Calculated properties

[r2SCAN ΔSCF] reduced-density amorphous InGaZnO4 (ρ = 4.75 g cm⁻³), Ga atom (with a share of the trapped electrons; neighbours O at 1.83, 1.93 and 2.04 Å; nearest metal In at 2.81 Å; 1.52 Å from the defect) at an O vacancy (charge 0; the missing O was bonded to 1 In and 2 Ga; nearest metals Ga at 1.5 Å, In at 1.9 Å, Ga at 2.7 Å, Zn at 3.2 Å and Zn at 3.3 Å) (remark: not checked against measurements; a learned potential made the glass): Ga 2p binding energy relative to the average for gallium in the defect-free film = -0.52 eV